the reaction CH3C(C)CHC(CH3)CHO* + O* → CH3C(C)CHC(CH3)CO* + OH* on Ru(0001) by RPBE//rev-vdW-DF2 (remark: not checked against measurements) -> reaction energy with each species adsorbed separately -0.03 eV
Mo (110), bare, reaction imidazole → C3H3N2* + H* (by C-H scission), 1.12 nm² cell by rev-vdW-DF2//r²SCAN+rVV10 (remark: not checked against measurements) -> ΔE_rxn (separated reactants → adsorbed products, surface annealed) -2.91 eV